Simulation summary

r2SCAN gives the (110) surface of TiMn2B4 (space group Immm) a work function of 4.57 eV.
r2SCAN gives the (312) surface of Ti2Si (space group I4/mcm) a work function of 3.90 eV.
r2SCAN predicts that CaNi4P3 (101) (space group P4/mmm, tetragonal) (no spin) has a work function of 2.90 eV.
r2SCAN predicts that the (111) surface of LaCu2GaGe (space group P4/nmm) has a work function of 3.67 eV.